Within DFT (r2SCAN), beta1-Mg3In is found to have a states at the Fermi level of 0.40 per eV per atom.